Simulation summary

Crystal, Space group, System, Functional, Remark, Conduction band minimum below the vacuum level [eV]
AgBSe2, -, "(110) film, about 8 Å thick (on the ordered crystal's own axes), with S for the outermost Se", r2SCAN, -, 3.64
Cd5S2Se3, C2, "(100) surface, 18.9 Å film", PBEsol, -, 5.12
monoclinic Cs2 Se4 Sn2 Sr1(010) surface, "C2/m, no. 12", 8.5-Å-thick slab, PBEsol, "doubtful: the cells may differ in a second way, such as a distortion that only some of them made, so their differences needn't come from the stated change", 2.85
monoclinic ordered Cd0.25Zn0.75S(010) surface, "Cm, no. 8", 9.6-Å-thick slab, HSE06, -, 3.39
trigonal Hg1 S2 Sn1(11-20) surface, "P-3m1, no. 164", 9.1-Å-thick slab, PBEsol, -, 4.87
monoclinic Br6 K2 Os1(001) surface, "C2/m, no. 12", 11.9-Å-thick slab, r2SCAN, -, 5.00
LaBiO4, C2/c, "(001) surface, 4.1 Å film", HSE12, -, 4.08
rhombohedral As2 Mg1 Sn2(11-20) surface, "R-3m, no. 166", 4.0-Å-thick slab, rVV10, -, 4.62